Si: silicon with 3 B added and 4 Si removed, in charge state −2, structure 44e415 by PBEsol => E − E_start -2.66 eV